{"compound": "Al3P2As", "space_group": "P3m1, trigonal", "method": "DFT-PBEsol", "volume [Å³ per atom]": 21}
{"compound": "Ba3P4(010)", "space_group": "Fdd2, orthorhombic", "system": "4.6 Å film", "method": "PBE+D4", "remark": "doubtful: it includes the strain energy of another functional's geometry", "surface energy [J/m²]": 0.6}
{"compound": "FeB-type ZrSi(100)", "system": "13.9 Å film", "method": "DFT (LDA)", "density of states within about 0.2 eV of the Fermi level [states/eV per atom]": 0.523}
{"compound": "ZrHfCO(11-20)", "space_group": "R3m, rhombohedral", "system": "8.1 Å film", "method": "DFT-PBEsol", "work function [eV]": 3.3}
{"compound": "CSi2(11-20)", "space_group": "P3m1, trigonal", "system": "9.6 Å film", "method": "DFT-PBEsol", "surface energy [J/m²]": 1.4}
{"compound": "zinc-blende GaSb", "space_group": "F-43m", "system": "(110) surface, 8.6 Å film", "experiment": "electron affinity 4.06 eV (single crystal, (110) face, photoelectric threshold minus gap)", "method": "DFT-PBEsol", "electron affinity [eV]": 4.0}
{"compound": "PtHfSi(001)", "space_group": "Pnma, orthorhombic", "system": "11.2 Å film", "method": "r2SCAN+D3(BJ)-ATM", "work function [eV]": 4.1}
{"compound": "Ni2GeSi(010)", "space_group": "Pmc21, orthorhombic", "system": "5.7 Å film", "method": "DFT-PBEsol", "remark": "doubtful: it includes the strain energy of another functional's geometry", "surface energy [J/m²]": 2.3}
{"compound": "ZrTiCN(110)", "space_group": "P4/mmm, tetragonal", "system": "4.5 Å film", "method": "DFT-r2SCAN", "surface energy [J/m²]": 1.5}
{"compound": "Al3Ga2P3As2", "space_group": "Cm, monoclinic", "system": "P_Ga (q = 0) (next to 3 As and 1 P), 30-atom cell", "method": "HSE06@PBE", "computed widest gap near the Fermi level [eV]": 1.115, "computed gap between filled and empty levels [eV]": 0.591}
{"compound": "SnCa6GeO2", "space_group": "Fm-3m, cubic", "system": "Sb_Ge, 1 in 4", "method": "DFT-PBEsol", "remark": "doubtful", "net spin moment of the cell [μB]": 0.223, "largest spin moment on one atom [μB]": 0.004}
{"compound": "Sb2Te3", "system": "Vac_Te (q = 0) (3-fold site) in a sheet, under -2% of biaxial strain in its plane, 45-atom cell, Sb-rich", "method": "DFT-PBE", "defect formation energy [eV]": 1.0}